Simulation summary

PET-OMat-S (machine-learned potential) gives Pb2Sn2Se2TeS (space group Pmm2) (remark: doubtful: the cell and its end members may not have kept one structure) an energy relative to the composition-weighted average of PbSnSeTe and PbSnSeS in their Pmm2 forms of 15.20 meV per atom.